DFT-PBEsol run on polar orthorhombic (space group No. 29) ZrO2 with Mg on 3.12% of cation sites, compensating V_O on 1.56% and uncompensated V_O on 3.12% of O sites, zero pressure, one Zr31MgO61 SQS (remark: not checked against measurements) finished: theoretical energy gap (counting any defect levels) = 1.23 eV
r²SCAN on HSE06 geometries run on GaN (gallium mononitride), In–Ca defect pair (In_Ga–Ca_Ga), charge +1, spin 1, about Cs symmetry, nucleus: Ga with 4 N at 1.93 to 1.95 Å, 4.67 Å from the atom with the most spin, mean of 2 alike (remark: the sign means little, as η is near 1) finished: C_Q(⁶⁹Ga) = 3.66 MHz
ωB97X-D3(BJ) run on gas-phase protolysis NbCp(CO)4 + HCOOH → Nb(HCOO)(CO)4 + CpH finished: ΔS_rxn at 298 K and 1 bar = 4.8 J/(mol K), ΔZPE_rxn = -4.7 kJ mol⁻¹
DFT-r2SCAN run on 1.4×10²¹ cm⁻³ Be-doped InAlP2 (P-4m2 host, Al-site dopant fraction 12.5%), ordered-alloy model without spin-orbit coupling, periodic arrangement of neutral dopant atoms, undoped bulk r2SCAN cell dimensions (remark: not checked against measurements) finished: conduction valley energy at k = 0.21·Z (from Γ) relative to the CBM in the undoped host = 0.133 eV, Δ(E_valley − E_CBM) on doping for the conduction valley at fraction 0.21 from Γ toward Z = -0.023 eV, undoped-host energy of the conduction-band valley at R measured from the conduction band minimum = 0.264 eV, change on doping in the energy of the conduction valley at R relative to the band edge = -0.064 eV